Computed values

## InBP2 in P3m1, trigonal
PBE results
DOS near EF (about ±0.4 eV): 0.099 states/eV per atom

## calcite CaCO3 in R-3c, +0.8% biaxial strain in the (0001) plane
r2SCAN+D4 results
directionally averaged hole effective mass (harmonic mean): 2.691 mₑ
strain energy Es: 0.583 meV per atom
average in-plane normal stress (+ tensile, − compressive): 1.096 GPa

## Hg6Si2O7 in C2/m, monoclinic, (010) plane strained biaxially by +2%, remaining dimensions unchanged
PBE+D3(BJ) results
theoretical band gap Eg: 1.13 eV

## gamma-Ge3N4
HSE06@PBE results
theoretical band gap Eg: 3.42 eV